First-principles data

When PO adsorbed on Ir(211) is calculated with rev-vdW-DF2, the shortest P-Ir distance (adsorbate P, surface Ir) is 2.37 Å and the d_O–P of the adsorbed species is 1.50 Å.